Relaxed structures from a DFT study of an ordered monolayer of the sulfonic acid C10H5F17O3S (R-SO3H → RSO3* + H*, R = 1H,1H,2H,2H-perfluorodecyl, H* on a surface anion) on bare monoclinic ZrO2(-111)

They can include metastable forms, forms that only their symmetry keeps from distorting, and reference structures, such as a clean host or a free molecule. Many lattices were held, and may come from another functional. Learned potentials proposed many of the starting structures, and made any amorphous part.

A slab (30 C, 51 F, 15 H, 57 O, 3 S and 24 Zr atoms), relaxed in rev-vdW-DF2 with the first 24 atoms held:
180
Lattice="-11.9703 0 0 -0.6695 -7.4099 0 0 0 42" pbc="T T F"
O -4.637 -4.178 1
O -10.288 -0.473 1
O -1.958 -6.968 1.446
O -7.608 -3.263 1.446
O -8.204 -6.878 1.537
O -1.884 -3.173 1.537
O -4.408 -6.751 1.926
Zr -3.112 -5.063 1.899
O -10.058 -3.046 1.926
Zr -8.762 -1.358 1.899
O -10.84 -5.383 2.142
O -4.52 -1.678 2.142
Zr -8.808 -4.81 2.155
Zr -2.488 -1.106 2.155
Zr -6.333 -7.282 2.431
Zr -12.051 -7.057 2.428
Zr -11.983 -3.577 2.431
Zr -5.731 -3.352 2.428
O -6.763 -5.267 2.948
O -0.444 -1.562 2.948
O -1.232 -5.153 3.149
O -6.882 -1.448 3.149
O -4.047 -4.312 3.498
O -9.697 -0.607 3.498
O -8.881 -4.447 4.142
O -2.56 -0.776 4.151
O -5.94 -7.217 4.527
O -11.602 -3.502 4.53
O -12.392 -7.101 4.74
O -6.069 -3.393 4.764
Zr -7.105 -5.338 5.079
Zr -0.779 -1.635 5.067
O -8.394 -6.945 5.22
Zr -0.943 -5.11 5.321
O -2.059 -3.248 5.31
Zr -6.592 -1.395 5.327
O -2.904 -5.699 5.531
Zr -4.036 -3.872 5.522
Zr -9.681 -0.131 5.497
O -8.546 -1.975 5.589
Zr -4.175 -7.263 5.79
Zr -9.824 -3.563 5.781
O -10.866 -5.533 6.096
O -4.493 -1.843 6.116
O -5.354 -5.452 6.306
O -10.978 -1.717 6.313
O -8.126 -4.478 6.664
O -1.722 -0.712 6.664
O -0.988 -4.783 7.43
O -6.549 -0.913 7.369
O -3.694 -3.938 7.714
O -9.369 -0.05 7.685
O -4.433 -7.282 7.93
O -10.242 -3.689 7.909
Zr -4.886 -1.96 8.213
Zr -11.145 -5.657 8.26
O -6.116 -3.549 8.43
Zr -5.047 -5.376 8.531
Zr -10.563 -1.666 8.473
O -12.389 -7.258 8.707
O -6.967 -5.952 8.726
Zr -8.151 -4.112 8.714
O -0.589 -2.249 8.712
Zr -1.746 -0.464 8.697
Zr -1.896 -3.774 8.968
O -8.556 -2.099 8.959
Zr -7.614 -0.126 9.022
O -3.056 -2.013 9.13
O -9.395 -5.685 9.38
O -2.941 -5.757 9.524
O -12.17 -4.745 9.948
O -5.85 -1.049 9.863
H -3.004 -5.881 10.496
H -11.743 -4.206 10.643
O -5.201 -5.146 10.714
O -10.602 -1.67 10.684
H -5.439 -1.012 10.753
O -7.388 -4.014 10.886
O -1.745 -0.684 11.019
O -8.457 -0.49 11.052
O -2.004 -3.149 11.253
H -11.364 -6.354 11.443
S -6.43 -4.913 11.582
S -2.448 -1.804 11.738
S -9.676 -1.054 11.697
O -3.893 -1.635 11.8
O -7.004 -6.152 12.058
C -11.234 -7.04 12.294
H -4.914 -3.405 12.533
H -11.554 0 12.597
O -9.401 -1.922 12.809
C -5.73 -4.005 12.956
H -9.451 -6.116 13.144
H -6.951 -2.211 13.103
F -11.03 -4.129 13.205
H -0.777 -1.758 13.421
C -1.875 -1.68 13.426
H -2.629 -6.909 13.489
C -10.459 -6.434 13.46
H -5.315 -4.792 13.608
C -6.731 -3.114 13.692
H -7.688 -3.619 13.883
H -2.294 -2.555 13.949
H -3.495 -0.32 13.896
C -11.184 -5.229 14.026
C -2.401 -0.364 14.009
F -0.576 -5.46 14.096
H -10.346 -7.186 14.256
F -4.827 -2.283 14.859
C -6.133 -2.718 15.029
F -6.696 -0.417 15.064
F -2.961 -5.292 15.407
F -9.312 -4.717 15.376
C -10.673 -4.888 15.463
F -10.887 -2.525 15.474
C -2.064 -0.251 15.481
F -0.694 -0.225 15.65
F -8.241 -1.862 15.721
C -6.904 -1.577 15.768
F -6.074 -3.817 15.862
F -4.721 -6.491 16.005
C -3.362 -6.384 16.136
F -0.684 -3.719 16.078
F -10.918 -5.985 16.242
C -11.292 -3.632 16.162
F -2.53 -1.349 16.166
F -7.209 -6.39 17.276
C -6.501 -1.374 17.277
F -5.14 -1.372 17.372
C -3.003 -6.158 17.645
F -3.182 -3.775 17.593
F -1.643 -6.095 17.748
C -10.9 -3.486 17.683
F -10.888 -1.099 17.706
F -9.539 -3.524 17.781
F -8.411 -0.054 17.785
C -7.054 -0.056 17.935
F -6.986 -2.439 17.98
F -4.968 -4.942 18.207
F -0.81 -2.138 18.235
F -3.452 -7.239 18.346
C -3.611 -4.863 18.297
F -11.42 -4.546 18.362
C -11.422 -2.168 18.362
C -7.387 -7.315 19.467
F -7.467 -4.919 19.47
F -6.028 -7.318 19.61
C -3.22 -4.66 19.809
F -3.296 -2.272 19.806
F -11.804 -7.045 19.918
F -1.86 -4.6 19.9
C -11.065 -2.029 19.887
F -9.316 -6.017 20.016
F -9.706 -2.022 20.008
C -7.955 -6.007 20.133
F -7.23 -0.975 20.138
F -5.167 -3.353 20.309
F -3.663 -5.734 20.523
C -3.81 -3.354 20.46
F -1.017 -0.724 20.467
F -11.561 -3.102 20.568
C -11.627 -0.73 20.563
C -7.601 -5.847 21.652
F -7.777 -3.442 21.737
F -6.246 -5.776 21.79
C -3.495 -3.196 21.989
F -3.396 -0.785 22.076
C -11.281 -0.57 22.081
F -2.145 -3.255 22.181
F -8.059 -6.926 22.347
F -9.555 -4.6 22.316
C -8.204 -4.573 22.338
F -9.947 -0.571 22.284
F -12.453 -6.796 22.502
F -5.337 -1.731 22.492
C -3.998 -1.858 22.63
F -4.085 -4.213 22.68
F -11.836 -1.559 22.815
F -7.794 -4.558 23.628
F -3.7 -1.885 23.949

A slab (30 C, 51 F, 15 H, 57 O, 3 S and 24 Zr atoms), relaxed in rev-vdW-DF2 with the first 24 atoms held:
180
Lattice="6.9894 11.1149 0 -5.6504 3.705 0 0 0 42" pbc="T T F"
O -3.968 3.232 1
O 2.352 6.937 1
O -0.619 7.852 1.446
O 5.701 11.557 1.446
O -1.214 4.237 1.537
O -0.545 11.647 1.537
Zr -2.443 2.347 1.899
O 2.582 4.364 1.926
Zr -1.773 9.757 1.899
O 3.251 11.774 1.926
O -3.85 5.732 2.142
O 2.47 9.437 2.142
Zr -1.819 6.304 2.155
Zr 4.501 10.009 2.155
Zr 0.657 3.833 2.431
Zr -5.062 4.058 2.428
Zr 1.258 7.763 2.428
Zr 1.326 11.243 2.431
O 0.226 5.848 2.948
O 0.895 13.258 2.948
O -0.562 2.257 3.149
O 0.108 9.667 3.149
O -3.377 3.098 3.498
O 2.943 6.803 3.498
O -1.886 6.654 4.148
O 4.428 10.36 4.141
O 1.046 3.906 4.535
O 1.715 11.313 4.522
O -5.403 4.011 4.749
O 0.922 7.728 4.753
Zr -0.112 5.782 5.081
Zr 0.559 13.184 5.068
O 4.922 7.874 5.246
Zr -0.27 2.303 5.32
O -1.396 4.166 5.264
Zr 0.4 9.723 5.332
Zr -3.36 3.543 5.511
Zr 2.957 7.28 5.507
O -2.224 1.713 5.559
O -1.558 9.144 5.585
Zr -2.829 7.561 5.789
Zr 3.481 11.256 5.777
O -3.849 5.556 6.095
O 2.473 9.296 6.114
O 1.659 5.697 6.318
O 2.313 13.077 6.302
O -1.086 6.678 6.67
O 5.212 10.357 6.656
O -0.289 2.713 7.4
O 0.437 10.158 7.391
O -3.017 3.503 7.712
O 3.27 7.341 7.694
O -3.233 7.446 7.89
O 3.203 11.225 7.93
Zr -4.177 5.44 8.209
Zr 2.137 9.174 8.268
O -5.447 3.851 8.464
Zr 2.059 5.737 8.494
Zr 2.635 13.155 8.503
O 0.925 7.568 8.647
O 0.092 5.175 8.745
Zr -1.125 7.022 8.722
Zr 5.202 10.642 8.693
O 0.691 12.563 8.683
Zr -1.199 3.674 8.987
O -1.569 9.014 9.038
Zr -0.639 10.973 8.998
O -2.402 5.409 9.193
O 3.934 9.155 9.318
O -2.284 1.656 9.492
O 0.47 2.592 9.895
O 1.12 10.094 9.914
H -2.296 1.547 10.469
H 0.901 2.786 10.749
O 2.445 13.292 10.662
O 2.025 5.81 10.772
H 1.215 9.721 10.814
O 5.957 10.766 10.926
O -1.018 6.738 10.988
O 4.084 7.122 11.012
O -1.277 4.262 11.241
S 2.788 6.763 11.636
S 1.251 13.513 11.563
S -1.526 5.617 11.836
O 0.637 12.292 12.021
O 1.998 7.905 12.055
O -2.898 5.811 12.285
H -4.158 3.852 12.556
H -1.638 8.797 12.7
F 3.302 11.567 12.745
C 2.013 14.349 12.955
H 0.322 4.887 13.06
C 3.301 5.843 13.079
F -2.29 2.099 13.227
H 0.085 6.656 13.183
C -0.414 5.68 13.257
H -0.097 0.197 13.355
H 2.422 5.337 13.498
H -0.928 11.121 13.589
C 3.627 12.475 13.722
C 3.936 6.817 14.078
C 2.452 13.379 14.059
H 1.612 12.732 14.347
F 4.805 10.505 14.414
H 3.174 7.503 14.478
C -1.082 5.502 14.623
H -1.709 4.598 14.664
F -0.02 9.005 14.748
H -4.264 2.862 14.941
H -1.709 6.371 14.872
C 4.171 11.607 14.921
F -0.614 1.346 15.207
C -1.086 9.753 15.219
F 1.006 6.309 15.442
F 0.635 4.118 15.488
C 0.027 5.35 15.655
F 3.107 11.18 15.671
F -1.986 8.856 15.761
F 0.289 11.586 15.817
C -1.81 1.218 15.865
F -2.294 2.468 16.132
C -0.58 10.68 16.375
F 3.991 7.657 16.866
F 1.229 9.307 17.022
F 5.389 10.256 17.047
F -4.843 3.802 17.203
C -0.4 5.488 17.153
C 5.443 11.604 17.237
F -1.136 6.631 17.281
F -1.215 4.441 17.476
F 0.113 2.159 17.647
C 0.155 9.961 17.555
F 1.733 4.612 17.827
C -0.143 0.84 17.856
F 1.383 6.802 17.984
F -0.712 9.06 18.104
F 4.461 11.965 18.108
C 0.816 5.573 18.151
F 1.527 11.81 18.23
C 0.665 10.873 18.729
F 2.462 9.399 19.286
F -0.414 11.501 19.278
C -0.028 0.557 19.393
F -3.537 5.342 19.375
F -3.578 3.128 19.499
C 0.479 5.401 19.671
F 6.409 10.453 19.659
F -0.113 4.187 19.865
C -4.196 4.271 19.909
C 1.424 10.075 19.859
F -0.397 6.383 20.039
F -0.735 1.511 20.064
F 2.533 6.526 20.237
F 2.472 4.316 20.421
F 0.558 9.183 20.427
F 3.081 11.66 20.523
C 1.755 5.467 20.598
C 2.018 10.955 21.014
C -4.059 4.356 21.463
F 1.074 11.834 21.454
F -2.763 4.159 21.794
F 3.104 8.958 21.827
F -4.444 5.564 21.92
F -4.812 3.401 22.054
C 1.426 5.61 22.123
C 2.509 10.113 22.249
F 0.995 6.885 22.359
F 0.424 4.745 22.454
F -1.866 9.588 22.516
F 4.747 10.943 22.538
C 2.661 5.315 23.048
F 1.43 9.8 23.019
F -2.806 7.672 23.122
C 3.548 10.856 23.153
F 3.113 12.101 23.454
F 3.704 10.159 24.3
C 2.51 5.854 24.507
F 2.587 7.202 24.537
F 1.326 5.467 25.035
F -2.14 9.055 25.264

A slab (30 C, 51 F, 15 H, 57 O, 3 S and 24 Zr atoms), relaxed in rev-vdW-DF2 with the first 24 atoms held:
180
Lattice="6.9894 11.1149 0 -5.6504 3.705 0 0 0 42" pbc="T T F"
O -3.968 3.232 1
O 2.352 6.937 1
O -0.619 7.852 1.446
O 5.701 11.557 1.446
O -1.214 4.237 1.537
O -0.545 11.647 1.537
Zr -2.443 2.347 1.899
O 2.582 4.364 1.926
Zr -1.773 9.757 1.899
O 3.251 11.774 1.926
O -3.85 5.732 2.142
O 2.47 9.437 2.142
Zr -1.819 6.304 2.155
Zr 4.501 10.009 2.155
Zr 0.657 3.833 2.431
Zr -5.062 4.058 2.428
Zr 1.258 7.763 2.428
Zr 1.326 11.243 2.431
O 0.226 5.848 2.948
O 0.895 13.258 2.948
O -0.562 2.257 3.149
O 0.108 9.667 3.149
O -3.377 3.098 3.498
O 2.943 6.803 3.498
O 4.419 10.34 4.14
O -1.888 6.646 4.151
O 1.044 3.905 4.536
O 1.71 11.308 4.523
O -5.402 4.011 4.742
O 0.924 7.726 4.756
Zr -0.108 5.784 5.087
Zr 0.556 13.18 5.059
Zr -0.272 2.297 5.312
O -1.392 4.166 5.288
O 4.928 7.871 5.277
Zr 0.396 9.717 5.349
O -2.237 1.712 5.525
Zr -3.359 3.544 5.505
Zr 2.953 7.267 5.515
O -1.559 9.138 5.567
Zr -2.833 7.563 5.797
Zr 3.473 11.259 5.768
O -3.847 5.557 6.096
O 2.469 9.285 6.133
O 1.663 5.693 6.332
O 2.306 13.083 6.299
O 5.231 10.403 6.631
O -1.079 6.694 6.672
O -0.314 2.635 7.392
O 0.411 10.105 7.428
O -3.034 3.48 7.701
O 3.289 7.304 7.698
O -3.222 7.449 7.898
O 3.192 11.225 7.906
Zr -4.18 5.429 8.207
Zr 2.138 9.129 8.28
Zr 2.615 13.138 8.496
O -5.429 3.835 8.558
Zr 2.083 5.719 8.563
Zr 5.198 10.667 8.647
O 0.67 12.551 8.602
O 0.087 5.138 8.693
Zr -1.114 6.986 8.724
O 0.933 7.517 8.679
Zr -1.21 3.652 8.958
Zr -0.648 10.974 9.034
O -1.533 8.969 9.126
O -2.401 5.394 9.165
O 3.961 9.197 9.268
O -2.33 1.644 9.508
O 0.466 2.591 9.874
O 1.104 10.025 9.908
H -2.318 1.554 10.486
O 3.242 7.255 10.563
H 0.908 2.822 10.714
O 2.296 13.069 10.715
H 1.413 10.14 10.824
O 1.844 5.328 10.856
O 5.871 10.662 10.949
O -1.008 6.533 11.042
O -1.451 4.068 11.169
S 0.987 13.202 11.442
O 0.199 11.969 11.468
S 2.548 6.427 11.595
S -1.625 5.419 11.817
H -1.295 8.647 11.986
O -2.994 5.68 12.241
O 1.706 7.209 12.467
F 2.792 10.871 12.469
C -1.782 9.433 12.584
H -1.093 10.285 12.7
H 0.348 4.832 12.897
H -4.604 3.104 13.032
C 1.496 13.576 13.125
C -0.591 5.27 13.265
H 6.324 10.468 13.544
H -0.387 6.292 13.605
F 4.081 12.272 13.6
C 2.932 11.496 13.692
H -2.678 7.912 13.878
C -2.296 8.943 13.94
H -1.5 3.413 13.98
H 0.831 11.686 13.969
C 1.712 12.344 14.011
F 3.995 9.387 14.087
H 2.542 5.891 14.297
C -1.243 4.417 14.351
F -0.113 8.231 14.573
H -2.162 4.899 14.72
C 3.228 10.333 14.713
C -1.183 9.009 14.965
F 0.782 3.432 15.141
F 2.036 9.765 15.063
F -0.712 10.309 15.066
H 1.802 12.694 15.051
C -0.27 4.262 15.506
F 5.304 10.916 15.704
F 0.277 5.483 15.836
C 3.979 10.752 16.017
F -2.087 7.265 16.249
F -1.55 2.511 16.433
C -1.625 8.55 16.385
F 3.472 11.945 16.453
F 3.813 8.458 16.702
C -0.91 3.667 16.793
F 2.99 5.649 16.782
F 0.544 7.86 17.142
F -1.855 4.549 17.241
C 3.856 9.723 17.203
C -0.541 8.6 17.517
F 0.7 2.141 17.64
F -0.154 9.903 17.664
F 0.464 12.836 17.697
F 2.69 9.979 17.86
C 0.09 3.323 17.956
F 1.042 4.294 18.039
C 5.051 9.816 18.219
F 5.399 11.125 18.36
F -1.692 6.897 18.757
C -1.033 8.077 18.919
F -1.693 2.409 19.249
C -0.59 3.203 19.369
F -1.901 8.993 19.443
F 4.022 8.083 19.504
F 0.831 6.723 19.57
C 4.718 9.248 19.644
F -0.993 4.446 19.759
C 0.142 7.842 19.941
F 0.987 8.91 19.893
F 0.853 1.428 20.13
F 0.941 11.539 20.063
F 3.935 10.157 20.297
F 1.217 13.715 20.375
C 0.361 2.648 20.493
C 0.342 12.675 20.513
F 1.4 3.525 20.608
F -1.369 6.762 21.444
C -0.34 7.659 21.423
F -1.38 1.616 21.75
C -0.329 2.477 21.893
F -0.793 8.861 21.887
C 0.061 12.492 22.041
F 1.068 5.854 22.117
F 1.904 7.907 22.218
F 4.723 7.886 22.234
F -0.809 3.685 22.312
C 0.778 7.155 22.398
F 5.358 9.955 22.616
F 1.188 12.04 22.636
F -4.776 4.298 22.741
C 0.612 1.904 23.012
F -3.859 6.297 23.033
C 0.396 7.234 23.914
F -0.802 6.644 24.137
F 0.342 8.514 24.336
F -1.241 1.467 24.485
C 0.008 1.983 24.454
F 1.34 6.583 24.63
F -0.033 3.262 24.887
F 0.794 1.269 25.29

A slab (10 C, 17 F, 5 H, 27 O, 1 S and 12 Zr atoms), relaxed in rev-vdW-DF2 with the first 12 atoms held:
72
Lattice="6.3199 3.705 0 -5.6504 3.705 0 0 0 42" pbc="T T F"
O -3.968 3.232 1
O 5.032 4.147 1.446
O -1.214 4.237 1.537
Zr -2.443 2.347 1.899
O 2.582 4.364 1.927
O 1.8 2.027 2.142
Zr 3.832 2.599 2.155
Zr 0.589 0.353 2.428
Zr 0.657 3.833 2.431
O 0.226 5.848 2.948
O -0.562 2.257 3.149
O -3.377 3.098 3.498
O 3.765 2.964 4.149
O 1.048 3.91 4.527
O 0.247 0.309 4.75
Zr -0.117 5.781 5.088
O -1.401 4.172 5.233
Zr -0.267 2.305 5.304
Zr -3.366 3.569 5.504
O -2.222 1.729 5.594
Zr 2.818 3.848 5.797
O 1.796 1.879 6.103
O 1.658 5.679 6.319
O 4.537 2.949 6.69
O -0.239 2.775 7.355
O -3.038 3.636 7.664
O 2.456 3.753 7.947
Zr 1.507 1.766 8.262
O 0.219 0.192 8.503
Zr 2.025 5.768 8.502
O 0.06 5.176 8.74
Zr 4.513 3.325 8.755
Zr -1.259 3.578 8.889
O -2.296 1.684 9.205
O -2.388 5.389 9.381
O 0.393 2.613 9.933
H 0.738 3.186 10.65
O 1.791 5.95 10.726
O 5.195 3.281 10.904
S 0.502 6.016 11.5
O -0.069 4.702 11.757
H 0.828 1.213 12.048
H -3.426 3.97 12.634
C -4.458 4.276 12.867
F 2.284 3.234 13.143
C 0.963 6.752 13.052
H 0.007 6.999 13.536
H 1.456 5.96 13.629
C 1.173 1.381 14.15
F -0.039 2.033 14.273
C 2.311 2.444 14.265
F -2.146 5.476 14.282
F 3.487 5.2 14.689
F -4.363 4.246 15.242
F 1.098 4.151 15.392
C 2.218 3.376 15.53
F 4.593 3.618 15.788
C 3.438 4.343 15.756
F -1.799 3.372 16.232
F 2.084 2.595 16.638
C 3.351 5.172 17.095
F 2.154 5.824 17.129
F -0.631 1.846 17.35
C -1.819 2.519 17.295
F -0.682 5.267 17.809
F 3.408 4.292 18.137
F -3.108 4.11 18.537
C -1.956 3.383 18.598
C -0.787 4.396 18.836
F 0.392 3.756 18.991
F -2.005 2.561 19.686
F -1.052 5.091 19.965

A slab (10 C, 17 F, 5 H, 27 O, 1 S and 12 Zr atoms), relaxed in rev-vdW-DF2 with the first 12 atoms held:
72
Lattice="6.3199 3.705 0 -5.6504 3.705 0 0 0 42" pbc="T T F"
O -3.968 3.232 1
O 5.032 4.147 1.446
O -1.214 4.237 1.537
Zr -2.443 2.347 1.899
O 2.582 4.364 1.927
O 1.8 2.027 2.142
Zr 3.832 2.599 2.155
Zr 0.589 0.353 2.428
Zr 0.657 3.833 2.431
O 0.226 5.848 2.948
O -0.562 2.257 3.149
O -3.377 3.098 3.498
O 3.766 2.964 4.15
O 1.048 3.91 4.527
O 0.247 0.308 4.75
Zr -0.117 5.78 5.089
O -1.402 4.171 5.231
Zr -0.267 2.305 5.303
Zr -3.365 3.569 5.504
O -2.222 1.728 5.596
Zr 2.818 3.847 5.798
O 1.796 1.879 6.102
O 1.658 5.677 6.318
O 4.536 2.946 6.693
O -0.237 2.78 7.353
O -3.037 3.635 7.665
O 2.457 3.75 7.948
Zr 1.508 1.765 8.262
O 0.215 0.192 8.497
Zr 2.026 5.767 8.497
O 0.063 5.177 8.748
Zr 4.516 3.322 8.759
Zr -1.257 3.574 8.89
O -2.29 1.679 9.203
O -2.388 5.387 9.387
O 0.392 2.603 9.924
H 0.723 3.164 10.658
O 1.81 5.989 10.706
O 5.195 3.264 10.943
S 0.53 6.005 11.496
O -0.002 4.668 11.727
H 1.419 0.898 12.081
C 0.836 0.704 12.997
H -0.024 1.39 13.002
C 1.042 6.655 13.067
H 1.855 5.98 13.369
F 2.943 2.911 13.469
H 0.193 6.515 13.75
F -2.713 4.019 14.022
C -3.911 4.686 14.184
F 0.914 3.215 14.324
C 2.066 2.486 14.439
F 2.725 5.092 15.275
F -4.485 4.207 15.352
F 4.665 4.024 15.455
C 2.676 2.773 15.857
C 3.411 4.149 15.986
F -2.075 5.502 16.168
F -1.587 2.805 16.555
F 1.659 2.751 16.768
C 3.531 4.651 17.47
C -1.66 2.019 17.671
F -0.476 1.361 17.827
F 2.332 5.19 17.829
F -0.309 4.606 18.248
F 3.799 3.588 18.282
F -2.942 3.783 18.648
C -1.897 2.945 18.909
C -0.681 3.845 19.3
F 0.372 3.105 19.707
F -2.205 2.162 19.986
F -1.054 4.658 20.314

A slab (10 C, 17 F, 5 H, 27 O, 1 S and 12 Zr atoms), relaxed in rev-vdW-DF2 with the first 12 atoms held:
72
Lattice="6.3199 3.705 0 -5.6504 3.705 0 0 0 42" pbc="T T F"
O -3.968 3.232 1
O 5.032 4.147 1.446
O -1.214 4.237 1.537
Zr -2.443 2.347 1.899
O 2.582 4.364 1.927
O 1.8 2.027 2.142
Zr 3.832 2.599 2.155
Zr 0.589 0.353 2.428
Zr 0.657 3.833 2.431
O 0.226 5.848 2.948
O -0.562 2.257 3.149
O -3.377 3.098 3.498
O 3.766 2.964 4.15
O 1.048 3.909 4.527
O 0.247 0.308 4.75
Zr -0.117 5.779 5.088
O -1.402 4.171 5.231
Zr -0.267 2.305 5.304
Zr -3.366 3.568 5.504
O -2.221 1.728 5.595
Zr 2.818 3.847 5.797
O 1.796 1.878 6.103
O 1.658 5.677 6.319
O 4.536 2.945 6.69
O -0.237 2.777 7.355
O -3.037 3.635 7.664
O 2.457 3.75 7.948
Zr 1.506 1.765 8.262
O 0.218 0.192 8.496
Zr 2.028 5.767 8.5
O 0.065 5.174 8.746
Zr 4.515 3.321 8.755
Zr -1.258 3.576 8.891
O -2.291 1.68 9.202
O -2.388 5.385 9.383
O 0.394 2.611 9.934
H 0.744 3.193 10.642
O 1.81 5.98 10.719
O 5.194 3.266 10.907
S 0.524 6.022 11.499
O -0.016 4.696 11.763
H 0.618 1.292 12.087
H -3.537 4.17 12.592
C 1.067 0.666 12.874
C 0.972 6.758 13.048
F 2.462 3.128 13.321
H 1.567 6.004 13.579
H 0.017 6.888 13.576
C 1.02 1.443 14.183
F -0.114 2.236 14.238
C 2.244 2.364 14.438
F -2.307 5.269 14.626
F 4.287 4.12 15.241
F 0.957 0.572 15.253
F 1.355 4.411 15.284
C 2.087 3.32 15.677
C 3.445 3.814 16.275
F -3.102 2.471 16.359
F 1.414 2.681 16.671
F 3.987 2.802 17.009
C 3.304 5.09 17.18
F -0.662 1.178 17.546
F -1.103 3.783 17.572
F 2.158 5 17.915
C -1.807 1.585 18.164
C -1.622 3.073 18.612
F -2.842 3.595 18.945
F 4.311 4.513 19.268
F 0.504 2.632 19.631
C -0.669 3.274 19.835
F -0.423 4.596 19.979
F -1.231 2.814 20.972
